First-principles data

We ran PBEsol ΔSCF on r2SCAN+rVV10 geometries on a Si atom (in C2H6ClSi; bonded to 2 C and Cl, and to O of the surface) of the adsorbed product of the step O-H* + SiMe3Cl → O-SiMe2Cl* + CH4 on a-SiO<sub>2</sub> with OH coverage of 4.1 nm⁻² (coverage 0.69 per nm²) (remark: not checked against measurements; one small patch, and a learned potential made the glass; the surface is metastable, as it has a lower form; the product may have lower forms) and found that its core-level Si 2p3/2 binding-energy shift (relative to Si bonded to 3 C and Cl in gaseous SiMe3Cl) is 0.80 eV. When a Si atom (bonded to 2 H, and to 2 Si of the surface) of intact adsorbed SiH2 on bare Si(100), with buckled dimers (p(2×2)) (coverage 0.85 per nm²) is calculated with HSE06 ΔSCF on r2SCAN+rVV10 geometries (remark: not checked against measurements), the core-level Si 2p3/2 binding-energy shift (relative to Si bonded to 2 H in gaseous SiH2) is -3.51 eV. When a Si atom (in C3H9Si; bonded to 3 C, and to N of the surface) of reacted SiMe4 (split into C3H9Si (on Al and N) and CH3 (on Al)) on clean AlN(10-10) surface (coverage 1.08 per nm²) is calculated with PBEsol ΔSCF on r2SCAN+rVV10 geometries (remark: not checked against measurements; other products may be lower), the core-level Si 2p3/2 binding-energy shift (relative to Si bonded to 4 C in gaseous SiMe4) is 0.09 eV. We ran PBEsol ΔSCF on r2SCAN+rVV10 geometries on a Si atom (in ISi; bonded to I, and to 3 Rh of the surface) of reacted SiI4 (split into ISi (on Rh) and 3 × I (on Rh)) on bare Rh(111) (coverage 1.01 per nm²) (remark: not checked against measurements; other products may be lower) and found that its core-level Si 2p3/2 binding-energy shift (relative to Si bonded to 4 I in gaseous SiI4, after adding the adsorbate-free surface's work function) is -3.86 eV. When a Si atom (bonded to 2 H and 2 Cl, and to O of the surface) of intact adsorbed SiH2Cl2 on amorphous Al2O3 with 7.2 OH per nm² (coverage 0.90 per nm²) is calculated with PBEsol ΔSCF on r2SCAN+rVV10 geometries (remark: not checked against measurements; one small patch, and a learned potential made the glass; the surface is metastable, as it has a lower form; a bond of the surface opens), the core-level Si 2p3/2 binding-energy shift (relative to Si bonded to 2 H and 2 Cl in gaseous SiH2Cl2) is -1.56 eV. When a Si atom (in C3H9Si; bonded to 3 C, and to O of the surface) of the adsorbed product of the step SiMe3Cl → SiMe3* + Cl* on bare monoclinic HfO2(-111) (coverage 0.76 per nm²) is calculated with PBEsol ΔSCF on r2SCAN+rVV10 geometries (remark: not checked against measurements; the product may have lower forms), the core-level Si 2p3/2 binding-energy shift (relative to Si bonded to 3 C and Cl in gaseous SiMe3Cl) is -1.14 eV. We ran PBEsol ΔSCF on r2SCAN+rVV10 geometries on a Si atom (bonded to 2 H, and to 2 Ru of the surface) of intact adsorbed SiH2 on bare RuAl(110) (coverage 1.00 per nm²) (remark: not checked against measurements; at best metastable, as a reacted form is lower) and found that its core-level Si 2p3/2 binding-energy shift (relative to Si bonded to 2 H in gaseous SiH2, after adding the adsorbate-free surface's work function) is -4.80 eV. We ran r2SCAN ΔSCF on r2SCAN+rVV10 geometries on a Si atom (in H7NSi3; bonded to 2 H and N, and to Ni of the surface) of reacted trisilylamine (split into H7NSi3 (on Ni and Si), H (on Si) and H (on Ni)) on pristine (010) facet of Pnma NiSi (smallest lattice constant b) (coverage 0.89 per nm²) (remark: not checked against measurements; the thin slab distorts; the surface is metastable, as it has a lower form; other products may be lower) and found that its core-level Si 2p3/2 binding-energy shift (relative to Si bonded to 3 H and N in gaseous SiH3(NSi2H6), after adding the adsorbate-free surface's work function) is -2.09 eV, its initial-state part of the Si 2p3/2 shift (relative to Si bonded to 3 H and N in gaseous SiH3(NSi2H6), after adding the adsorbate-free surface's work function) is 0.90 eV and its final-state (screening) part of the Si 2p3/2 shift (relative to Si bonded to 3 H and N in gaseous SiH3(NSi2H6), after adding the adsorbate-free surface's work function) is -2.99 eV. When a Si atom (in C6H15O3Si; bonded to 3 O, and to W of the surface) of reacted Si(OEt)4 (split into C6H15O3Si (on W) and C2H5O (on W)) on pristine tungsten (110) substrate (coverage 0.88 per nm²) is calculated with RPBE ΔSCF on r2SCAN+rVV10 geometries (remark: not checked against measurements; other products may be lower), the core-level Si 2p3/2 binding-energy shift (relative to Si bonded to 4 O in gaseous Si(OEt)4, after adding the adsorbate-free surface's work function) is -1.57 eV. When a Si atom (in ClH2Si; bonded to 2 H and Cl, and to As of the surface) of reacted SiH2Cl2 (split into ClH2Si (on As) and Cl (on Ga)) on clean GaAs(110) surface (coverage 0.74 per nm²) is calculated with r2SCAN ΔSCF on r2SCAN+rVV10 geometries (remark: not checked against measurements; other products may be lower), the core-level Si 2p3/2 binding-energy shift (relative to Si bonded to 2 H and 2 Cl in gaseous SiH2Cl2) is -2.43 eV, the initial-state part of the Si 2p3/2 shift (relative to Si bonded to 2 H and 2 Cl in gaseous SiH2Cl2) is -0.02 eV and the final-state (screening) part of the Si 2p3/2 shift (relative to Si bonded to 2 H and 2 Cl in gaseous SiH2Cl2) is -2.41 eV. We ran RPBE ΔSCF on r2SCAN+rVV10 geometries on a Si atom (in C3H9Si; bonded to 3 C, and to Ta of the surface) of reacted SiMe3(NHSiMe3) (split into C3H10NSi (on Ta) and C3H9Si (on Ta)) on clean, distorted cubic TaN(100) surface (coverage 0.65 per nm²) (remark: not checked against measurements; the thin slab distorts; the surface is metastable, as it has a lower form; the slab is probably too thin, so it may be 0.4 eV off; other products may be lower) and found that its core-level Si 2p3/2 binding-energy shift (relative to Si bonded to N and 3 C in gaseous SiMe3(NHSiMe3), after adding the adsorbate-free surface's work function) is -2.94 eV. When a Si atom (in HISi; bonded to H and I, and to O and Ru of the surface) of reacted SiH2I2 (split into HISi (on O and Ru), H (on Ru) and I (on Ru)) on (2×2)-O_hcp/Ru(0001) at θ_O = 0.25 (coverage 0.99 per nm²) is calculated with RPBE ΔSCF on r2SCAN+rVV10 geometries (remark: not checked against measurements; other products may be lower), the core-level Si 2p3/2 binding-energy shift (relative to Si bonded to 2 H and 2 I in gaseous SiH2I2, after adding the adsorbate-free surface's work function) is -2.77 eV. When a Si atom (in SiH; bonded to H, and to 4 Mo of the surface) of the adsorbed product of the step SiH2* → SiH* + H* (earlier: SiH4 dissociates at its bond to H, then the fragment gives H to the face) on pristine molybdenum (110) substrate (coverage 0.89 per nm²) is calculated with RPBE ΔSCF on r2SCAN+rVV10 geometries (remark: not checked against measurements; the product may have lower forms), the core-level Si 2p3/2 binding-energy shift (relative to Si bonded to 4 H in gaseous SiH4, after adding the adsorbate-free surface's work function) is -3.98 eV. We ran RPBE ΔSCF on r2SCAN+rVV10 geometries on a Si atom (in ClHSi; bonded to H and Cl, and to Co and Si of the surface) of reacted SiH2Cl2 (split into ClH2Si (on Co and Si) and Cl (on Co and Si)) on clean CoSi<sub>2</sub>(111) surface with Si–Co–Si trilayer termination (coverage 0.91 per nm²) (remark: not checked against measurements; other products may be lower) and found that its core-level Si 2p3/2 binding-energy shift (relative to Si bonded to 2 H and 2 Cl in gaseous SiH2Cl2, after adding the adsorbate-free surface's work function) is -3.05 eV. We ran r2SCAN ΔSCF on r2SCAN+rVV10 geometries on a Si atom (in C3H9Si; bonded to 3 C, and to O of the surface) of the adsorbed product of the step SiMe3(NMe2) → SiMe3* + NMe2* on clean MgO(100) surface (coverage 0.71 per nm²) (remark: not checked against measurements; the product may have lower forms) and found that its core-level Si 2p3/2 binding-energy shift (relative to Si bonded to N and 3 C in gaseous SiMe3(NMe2)) is -0.53 eV, its initial-state part of the Si 2p3/2 shift (relative to Si bonded to N and 3 C in gaseous SiMe3(NMe2)) is 0.42 eV and its final-state (screening) part of the Si 2p3/2 shift (relative to Si bonded to N and 3 C in gaseous SiMe3(NMe2)) is -0.95 eV. When a Si atom (in C6H19N3Si; bonded to 3 N, and to O of the surface) of reacted SiH(NMe2)3 (rearranged) on Ir(111) surface with a 1/4 ML (2×2) oxygen overlayer in fcc hollow sites (coverage 0.98 per nm²) is calculated with r2SCAN ΔSCF on r2SCAN+rVV10 geometries (remark: not checked against measurements; other products may be lower; the hole is probably overscreened in this small cell), the core-level Si 2p3/2 binding-energy shift (relative to Si bonded to H and 3 N in gaseous SiH(NMe2)3, after adding the adsorbate-free surface's work function) is 1.51 eV and the final-state (screening) part of the Si 2p3/2 shift (relative to Si bonded to H and 3 N in gaseous SiH(NMe2)3, after adding the adsorbate-free surface's work function) is -1.81 eV. We ran r2SCAN ΔSCF on r2SCAN+rVV10 geometries on a Si atom (bonded to 4 Cl, and to 2 O of the surface) of intact adsorbed SiCl4 on a-InGaZnO<sub>4</sub> with OH coverage of 6.9 nm⁻² (coverage 0.86 per nm²) (remark: not checked against measurements; one small patch, and a learned potential made the glass; the surface is metastable, as it has a lower form; at best metastable, as a reacted form is lower) and found that its core-level Si 2p3/2 binding-energy shift (relative to Si bonded to 4 Cl in gaseous SiCl4) is -1.91 eV, its initial-state part of the Si 2p3/2 shift (relative to Si bonded to 4 Cl in gaseous SiCl4) is -0.53 eV and its final-state (screening) part of the Si 2p3/2 shift (relative to Si bonded to 4 Cl in gaseous SiCl4) is -1.38 eV. We ran PBEsol ΔSCF on r2SCAN+rVV10 geometries on a Si atom (in SiH3; bonded to 3 H, and to 2 Ni of the surface) of reacted SiH3Cl (split into SiH3 (on Ni) and Cl (on Al and Ni)) on clean NiAl(110) surface (coverage 1.08 per nm²) (remark: not checked against measurements; other products may be lower) and found that its core-level Si 2p3/2 binding-energy shift (relative to Si bonded to 3 H and Cl in gaseous SiH3Cl, after adding the adsorbate-free surface's work function) is -3.45 eV. We ran HSE06 ΔSCF on r2SCAN+rVV10 geometries on a Si atom (in F2Si; bonded to 2 F, and to N and Si of the surface) of reacted SiF2 (turned into F2H2NSi (with NH2 from the slab, on Si)) on (0001)-oriented β-Si<sub>3</sub>N<sub>4</sub> with surface concentrations of 6.0 × 10¹⁴ NH<sub>2</sub>/cm² and 6.0 × 10¹⁴ NH/cm² (coverage 0.67 per nm²) (remark: not checked against measurements; other products may be lower) and found that its core-level Si 2p3/2 binding-energy shift (relative to Si bonded to 2 F in gaseous SiF2) is -4.27 eV.